First-principles data

- nonpolar orthorhombic Pbcn polymorph of HfO₂ at an Sn cation fraction of 37.5%, no applied stress, one SQS realization with cell contents Hf₂₀Sn₁₂O₆₄: r2SCAN+rVV10 Bader charge of Sn (average) 2.62 e, Bader charge of Hf (average) 2.74 e, Bader charge of O (average) -1.35 e
- P21/c ZrO₂ with 12.5% of the cations replaced by Sn, no applied stress, one SQS realization with cell contents Zr₂₈Sn₄O₆₄: r2SCAN+rVV10 Bader charge of Sn (average) 2.60 e, Bader charge of Zr (average) 2.68 e, Bader charge of O (average) -1.34 e
- t-phase HfO₂ (space group P42/nmc) with 6.25 cation% Sn, epitaxially strained to the (001) plane of the polar phase at -2% biaxial strain, in its own lowest-energy orientation, single Hf₃₀Sn₂O₆₄ SQS: r2SCAN+rVV10 (remark: the tetragonal cell is distorted, and is tetragonal only on average) Bader charge of Sn (average) 2.61 e, Bader charge of Hf (average) 2.73 e, Bader charge of O (average) -1.36 e
- polar o-ZrO₂ with 6.25% of the cations replaced by Sn, no applied stress, one SQS realization with cell contents Zr₃₀Sn₂O₆₄: r2SCAN+rVV10 Bader charge of Sn (average) 2.60 e, Bader charge of Zr (average) 2.69 e, Bader charge of O (average) -1.34 e
- P21/c HfO₂ with 18.8% of the cations replaced by Sn, no applied stress, one SQS realization with cell contents Hf₂₆Sn₆O₆₄: r2SCAN+rVV10 Bader charge of Sn (average) 2.60 e, Bader charge of Hf (average) 2.73 e, Bader charge of O (average) -1.35 e